First-principles data

transition-state theory on HSE06-D3(BJ)//r2SCAN+rVV10 gives the reaction O-H* + HfCpCl3 → O-HfCl3* + CpH (HfCpCl3 = trichloro(cyclopentadienyl)hafnium) at a full inhibitor layer of acetic acid (bound by AcOH + OH* → C2H3O2* + H2O; 6.7 per nm²), less one molecule per cell, on amorphous HfO2 with 6.7 OH per nm² (1.19 nm² cell, gas at 10 Pa) (remark: not checked against measurements; a lower path may exist; a surface atom is drawn up, over an unknown barrier; an unconfirmed saddle; one patch of a glass that a learned potential made; the top may be a constrained point on the way into the layer; with estimated vibrations) an Arrhenius activation energy of the reaction from the adsorbed state at 250 °C of 1.97 eV, a log10 k_fwd (k_fwd in s⁻¹, adsorbed reactant) at 250 °C of -5.9, a log10 of the backward rate constant (s⁻¹) at 250 °C of 1.2 and a log10 of the reaction probability per surface collision at 250 °C of -12.0.
transition-state theory on optB88-vdW//r2SCAN+rVV10 predicts that the reaction MoCl5 → MoCl4* + Cl* at a full inhibitor layer of pinacolborane (bound by HBpin → BC6H12O2* + ½ H2; 2.7 per nm²), less one molecule per cell, on W (110), bare (1.48 nm² cell, gas at 10 Pa) (remark: not checked against measurements; from a constrained structure, not a true saddle; other bonds change too; with estimated vibrations) has a log10 of the backward rate constant (s⁻¹) at 400 °C of 0.6.